{"formula": "CaMgBiCl", "sg": "R-3m", "xc": "PBEsol+D3", "bulk elastic modulus [GPa]": 44}
{"formula": "Ga4S4TeSe", "sg": "Imm2", "xc": "PET-OMAD-S+D3(BJ) (machine-learned potential)", "bulk elastic modulus [GPa]": 31}
{"formula": "Pt3TeS5", "sg": "Cm", "xc": "rVV10", "bulk elastic modulus [GPa]": 50}
{"formula": "AlGa3Te4", "sg": "Pm-3m", "xc": "PET-MAD-S 1.6 (machine-learned potential)", "bulk elastic modulus [GPa]": 56}
{"formula": "TaMnCoAl", "sg": "F-43m", "xc": "DFT (PBEsol)", "bulk elastic modulus [GPa]": 229}
{"formula": "MgNb2Ni3", "sg": "P4/mmm", "xc": "PET-OMat-S (machine-learned potential)", "bulk elastic modulus [GPa]": 138}
{"formula": "RbRaF6", "sg": "Pm-3", "xc": "DFT (PBEsol)", "bulk elastic modulus [GPa]": 29}
{"formula": "SrPd2SiP", "sg": "I4mm", "xc": "DFT (PBEsol)", "bulk elastic modulus [GPa]": 115}
{"formula": "K3Ta2SbO9", "sg": "P-3m1", "xc": "DFT (PBEsol)", "bulk elastic modulus [GPa]": 189}
{"formula": "K2BiF6", "sg": "P-3m1", "xc": "hybrid DFT (HSE06)", "bulk elastic modulus [GPa]": 23}
{"formula": "Sr5ZnO6", "sg": "C2/m", "xc": "DFT (PBEsol)", "bulk elastic modulus [GPa]": 85}
{"formula": "Na2CdSnSe4", "sg": "I-4", "xc": "MACE-MPA-0 (machine-learned potential)", "bulk elastic modulus [GPa]": 27}
{"formula": "Zr2Au4ZnAl", "sg": "P-3m1", "xc": "PET-OMat-S (machine-learned potential)", "bulk elastic modulus [GPa]": 129}
{"formula": "Mo3Rh2Co", "sg": "P-6m2", "xc": "MACE-MPA-0 (machine-learned potential)", "bulk elastic modulus [GPa]": 259}
{"formula": "AgRhSe2", "sg": "R-3m", "xc": "DFT (PBEsol)", "bulk elastic modulus [GPa]": 88}
{"formula": "InAl4P2As3", "sg": "R3m", "xc": "PET-OMat-S (machine-learned potential)", "bulk elastic modulus [GPa]": 67}
{"formula": "NbW2MoB4", "sg": "Amm2", "xc": "PET-MAD-S 1.6 (machine-learned potential)", "bulk elastic modulus [GPa]": 257}
{"formula": "Sc3Co2Ga", "sg": "P4/mmm", "xc": "PET-OMat-S (machine-learned potential)", "bulk elastic modulus [GPa]": 98}
{"formula": "KNaGe2H6", "sg": "Pm", "xc": "DFT (PBEsol)", "bulk elastic modulus [GPa]": 13}
{"formula": "Y3AgAl3Si2", "sg": "P-62m", "xc": "hybrid DFT (HSE06)", "bulk elastic modulus [GPa]": 90}
{"formula": "CoPt3Si8", "sg": "Pm-3m", "xc": "SOGGA", "bulk elastic modulus [GPa]": 184}
{"formula": "Ru4Ni3PdP4", "sg": "P-43m", "xc": "DFT (PBEsol)", "bulk elastic modulus [GPa]": 242}
{"formula": "Ca2SiGe3O10", "sg": "P-1", "xc": "rigid-ion Morse (force field)", "bulk elastic modulus [GPa]": 93}
{"formula": "MgPb2SnTe4", "sg": "P2/m", "xc": "PET-OMat-S (machine-learned potential)", "bulk elastic modulus [GPa]": 40}
{"formula": "Cs2KAlH6", "sg": "Fm-3m", "xc": "DFT (r2SCAN)", "bulk elastic modulus [GPa]": 23}
{"formula": "In2AlGa3P4Sb2", "sg": "Cm", "xc": "DFT (PBEsol)", "bulk elastic modulus [GPa]": 62}
{"formula": "La2ScAg3", "sg": "P4/mmm", "xc": "PET-OMat-S (machine-learned potential)", "bulk elastic modulus [GPa]": 55}
{"formula": "KBaTi2O6", "sg": "Fm-3m", "xc": "PET-OMat-S (machine-learned potential)", "bulk elastic modulus [GPa]": 148}
{"formula": "Fr2PI4Br", "sg": "I4mm", "xc": "PBE0", "bulk elastic modulus [GPa]": 7}
{"formula": "SnPbSi2O8", "sg": "C2/m", "xc": "DFT (PBEsol)", "bulk elastic modulus [GPa]": 222}
{"formula": "NbCu2", "sg": "I4/mmm", "xc": "hybrid DFT (HSE06)", "bulk elastic modulus [GPa]": 148}
{"formula": "CaICl", "sg": "C2/m", "xc": "HSE06+D3(BJ)", "bulk elastic modulus [GPa]": 18}